Simulation summary

monoclinic Ba4TeI4(010) slab (C2/m), 9.7-Å-thick slab by WC (remark: doubtful: it includes the strain energy of another functional's geometry) → surface energy 0.4 J/m2